Computed values

| formula | space group | method | result |
|---|---|---|---|
| CrO4Sb | P2_1/c, No. 14 | r2SCAN+U | E_f -1.99 eV/atom |
| AuSc2Y | Immm, No. 71 | r²SCAN | electric field gradient V_zz at Y -3.91 ×10²¹ V/m²; yttrium electric field gradient (EFG) asymmetry parameter 0.92; electric field gradient V_zz at Sc 3.47 ×10²¹ V/m²; scandium electric field gradient (EFG) asymmetry parameter 0.41; absolute value of the nuclear quadrupole coupling constant of scandium 18.4 MHz; position of the highest-frequency peak in the scandium NQR spectrum 3.88 MHz |
| CaIn2Pd | Cmcm, No. 63 | r²SCAN | elastic stiffness constant C11 110 GPa; elastic stiffness constant C12 46.4 GPa; elastic stiffness constant C13 61.6 GPa; elastic stiffness constant C22 89.0 GPa; elastic stiffness constant C23 47.2 GPa; elastic stiffness constant C33 96.6 GPa |
| AcAl4OsSi2 | P4/mmm, No. 123 | r²SCAN | E_f -0.50 eV/atom |